DFT-r2SCAN run on Mn3Ni4Al in Im-3m, #229 finished: volume per atom = 12.3 A^3/atom
r2SCAN+rVV10 run on Sr3AsF3 in Pm-3m, #221 finished: volume per atom = 26.3 A^3/atom